the aqueous cleavage of the Si-H bond of SiH(SiH3)2-H (a cluster model of silicon) by NH2O⁻ (3 further explicit waters, etchant at 1 mol/L, associative path) was studied in DLPNO-CCSD(T)/CBS//B3LYP-D4 plus ωB97M-V/SMD solvation (remark: this method missed its lab check), where its ΔG of the reactant complex vs. separated reactants (25 °C) equals 26.8 kJ mol⁻¹, its ΔG‡(TS1) vs. separated reactants (Si–O formation, 25 °C) equals 28.6 kJ mol⁻¹, its Gibbs free energy of the intermediate (adduct) relative to the separated reactants at 25 °C equals 13.2 kJ mol⁻¹, its ΔG‡ of TS2 (Si–H scission with H transfer, 25 °C) measured from the separated reactants equals 82.5 kJ mol⁻¹ and its Gibbs energy ΔG of the post-reactive complex relative to the reactants at infinite separation (25 °C) equals -42.1 kJ mol⁻¹. Within r2SCAN-D4/SMD//B3LYP-D4, the aqueous cleavage of the Si-N bond of Si(OH)3-N(CH3)2 (a cluster model of SiCN) by F⁻ (3 further explicit waters, etchant at 1 mol/L, associative path) (remark: this method missed its lab check) is found to have a ΔG of the reactant complex vs. separated reactants (25 °C) of 3.3 kJ mol⁻¹, a ΔG‡(TS1) vs. separated reactants (Si–F formation, 25 °C) of 38.4 kJ mol⁻¹, a Gibbs free energy of the intermediate (adduct) relative to the separated reactants at 25 °C of -5.6 kJ mol⁻¹, a free energy of the second transition state (Si–N bond breaking) relative to the isolated reactants at 25 °C of -2.8 kJ mol⁻¹ and a Gibbs energy ΔG of the post-reactive complex relative to the reactants at infinite separation (25 °C) of -33.6 kJ mol⁻¹. Within r2SCAN-D4/SMD//B3LYP-D4, water-induced Si–Si bond scission in the SiH2(OH)-SiF3 cluster model of silicon in aqueous solution (model with 3 extra explicit waters, reacting associatively in pure water) (remark: this method missed its lab check) is found to have a ΔG of the reactant complex vs. separated reactants (25 °C) of 9.3 kJ mol⁻¹, a ΔG(INT1, adduct) at 25 °C relative to separated reactants of 29.5 kJ mol⁻¹, a Gibbs free energy of the second intermediate (adduct) relative to the separated reactants at 25 °C of 47.1 kJ mol⁻¹, a Gibbs free energy of intermediate 3 (bond cleaved, new group on the central atom) relative to the separated reactants at 25 °C of 38.5 kJ mol⁻¹ and a Gibbs energy ΔG of the post-reactive complex relative to the reactants at infinite separation (25 °C) of -96.1 kJ mol⁻¹. Within LC-ωPBE-D3(BJ)/SMD//B3LYP-D4, the aqueous cleavage of the Si-H bond of Si(SiH3)3-H (a cluster model of silicon) by F⁻ with NH4⁺ (3 further explicit waters, etchant at 1 mol/L, its parts already together, associative path) (remark: this method missed its lab check) is found to have a ΔG of the reactant complex vs. separated reactants (25 °C) of 27.0 kJ mol⁻¹, a ΔG‡(TS1) vs. separated reactants (Si–F formation, 25 °C) of 76.7 kJ mol⁻¹, a Gibbs free energy of the intermediate (adduct) relative to the separated reactants at 25 °C of 70.8 kJ mol⁻¹, a ΔG‡ of TS2 (Si–H scission with H transfer, 25 °C) measured from the separated reactants of 106.0 kJ mol⁻¹ and a Gibbs energy ΔG of the post-reactive complex relative to the reactants at infinite separation (25 °C) of 15.5 kJ mol⁻¹.